Computed values

crystal, symmetry, theory, density of states within about 0.4 eV of the Fermi level [states/eV per atom], shear modulus (Hill average) [GPa], Young's modulus (Hill average) [GPa], highest zone-centre vibration of the computed cell [cm⁻¹], Poisson's ratio (Hill average), longitudinal speed of sound in a polycrystal [km/s]
Ag6Au2CuSn3, C2/m, DFT (r2SCAN), 0.299, 20.45, 57.37, 152.9, 0.403, 3.374